Crystal, Space group, System, Functional, Quadrupole coupling eQVzz/h of ²⁷Al [MHz], Net spin on the atom (in its Voronoi cell) [electrons]
wurtzite AlN, P63mc, "interstitial N next to interstitial N, charge +1, spin 1/2, about C1 symmetry, nucleus: Al with 5 N at 1.78 to 2.28 Å, 2.28 Å from the atom with the most spin", DD-PBE0 on HSE06 geometries, -18.2, 0.008
corundum (aluminum(III) oxide), -, "Hg substitutional on Al, charge +1, spin 1, about C3 symmetry, nucleus: Al with 6 O at 1.84 to 1.98 Å, 3.27 Å from the atom with the most spin, mean of 3 alike", PBEsol on HSE06 geometries, 2.59, 0.000